Simulation summary

Compound, Symmetry, System, Functional, Remark, Result
"In-Ga-Zn oxide (amorphous, 1:3:2 metal atomic ratio)", -, "interstitial H (charge 0; as H on metal; nearest metals Zn at 1.9 Å, Zn at 2.5 Å, Ga at 2.5 Å, Zn at 2.7 Å and Ga at 3.0 Å)", LAK on r²SCAN geometries, not checked against measurements; a learned potential made the glass; the structure isn't a minimum in HSE06; this form is never the stable one in HSE06, "rms EPR linewidth ΔB_rms (whole pattern, In, Ga and H hyperfine structure) 19.6 mT; rms width of the whole ESR spectrum from In, Ga and H hyperfine coupling with the dominant nucleus omitted 2.6 mT; spin delocalization (participation ratio, fraction of the ~170-atom cell) 0.029"
gaseous CoHF, -, name: fluorohydridocobalt, ωB97M-V//ωB97X-D3(BJ), spin-contaminated, ΔE for cation relaxation from the neutral equilibrium structure -0.68 eV
monoclinic HfO2, No. 14, "F–In defect pair (F_O–In_Hf), charge 0, on the O site with 3 Hf at 2.04 to 2.14 Å, atom: In with 6 O at 2.10 to 2.33 Å and 1 F at 2.37 Å, part of the defect", HSE06 ΔSCF on r²SCAN geometries, "such values missed their lab check, which had only other elements", In 3d core-level binding energy shift relative to substitutional In on the Hf site in charge state -1 0.47 eV
W on Ru's site in amorphous Ru70Ta30, -, mean over sites, RPBE on r²SCAN geometries, not checked against measurements; a learned potential made the glass; some hops don't start from their lowest state; sites were chosen for an easy hop of the host's atom, "dopant–vacancy pair binding energy, adjacent Ru vacancy, positive if attractive 0.14 eV; jump barrier into an adjacent ruthenium vacancy 0.31 eV"